Computed values

| Crystal | Space group | Theory | Result |
|---|---|---|---|
| ZnGa2O4 | Imma | r²SCAN | electron density of states mass 0.26 m_e; effective density of conduction states at 300 K 3.2e+18 per cm³; distance to the next conduction band 2.76 eV; hole mass 2.3 m_e; hole density of states mass 7.2 m_e; effective density of valence states at 300 K 4.9e+20 per cm³ |
| C₁₄H₁₆CuN₈O₁₀ | P1̄ | r2SCAN+rVV10 | energy above hull 224 meV/atom; cohesive energy 4.84 eV/atom; density 1.92 g/cm³ |
| Sc₂AlN | C2/c | r²SCAN | resistivity times mean free path along worst axis 103 ×10⁻¹⁶ Ω m² |
| Tl₂CuMnCl₆ | I4/m | HSE06 | computed least direct gap 1.81 eV; computed band gap with spin-orbit coupling 1.61 eV |
| Y₃ZnC | Pm3̄m | r²SCAN | states at the Fermi level per eV per atom of its element (Y 4d) 0.58; states at the Fermi level per eV per atom of its element (Zn 3d) 0.006; states at the Fermi level per eV per atom of its element (C 2p) 0.038 |
| Sr5Ni2Zn5 | C2/m | r²SCAN | width of hyperbolic range 0.00 eV; mean interband ε2 from 800 to 2500 nm 36 |
| Y₃PdCu₂Al₃ | P6̄2m | r²SCAN | energy of formation -0.61 eV/atom |
| TiWRh₆ | P6̄m2 | r²SCAN | mean interband ε2 from 800 to 2500 nm 39 |
| Tl₂SrSnCl₆ | R3 | r2SCAN+rVV10 | nearest neighbours (Sn–Cl) 2.75 Å; nearest neighbours (Sr–Cl) 2.86 Å; nearest neighbours (Tl–Cl) 3.14 Å |
| rock-salt neodymium monoselenide | Fm3̄m | r2SCAN+rVV10 | absorption of a small sphere in water (400 to 700 nm) 51 μm²/μm³; absorption of a small sphere in water (700 to 1350 nm) 4.1 μm²/μm³ |
| LaNi₂ZnAl₄ | Immm | r²SCAN | interband ε2 (3 eV) 14; interband ε2 (5 eV) 8.9 |
| Ag₆Zn₆In | P6/mmm | r²SCAN | reflectance (450 nm) 76 %; reflectance (550 nm) 77 %; reflectance (633 nm) 80 %; reflectance (650 nm) 80 % |
| C₁₂H₆F₄ | P1̄ | r2SCAN+rVV10 | mean electron mass 2.00 m_e |
| Cu₅InGe | P4/mmm | r²SCAN | resistivity times mean free path along worst axis 10.4 ×10⁻¹⁶ Ω m² |
| AuGaI₂Br₂ | P1 | r2SCAN+rVV10 | hole mass (at 11° from [10−1]) 1.2 m_e; hole mass (at 8° from [110]) 1.9 m_e; hole mass (at 19° from [01−1]) 2.1 m_e |
| CdAu₂F₁₂ | C2/c | r²SCAN | mean electron mass 7.50 m_e |